gaseous TeI⁻, singlet, anion of: tellurium monoiodide / ωB97X-D3(BJ) / r(Te-I) 2.713 Å